First-principles data

Within r²SCAN+rVV10, the reaction B2H6 → H* + B2H5* (dissociative adsorption) on unpassivated Al(111) surface (1.10 nm² cell) is found to have a B-H distance at the transition state (a bond that the reaction breaks) of 1.63 Å and a lower bound on the transition state's imaginary frequency of 540 cm-1.